Calculated properties

According to r2SCAN, the (100) facet of CeRh<sub>3</sub>B (Pm-3m) has a specific surface energy of 1.9 J/m².
At the r2SCAN level, the (111) facet of B2 ScPt shows a specific surface energy of 1.5 J/m².
According to r2SCAN, the (211) facet of ScRe (Pm-3m) has a specific surface energy of 0.5 J/m².
At the r2SCAN level, the (10-10) facet of PdB (P6<sub>3</sub>/mmc) shows a specific surface energy of 1.3 J/m².